DFT results

WOBr2I2 (C2/m) by vdW-DF-cx → bulk modulus B_0 28 GPa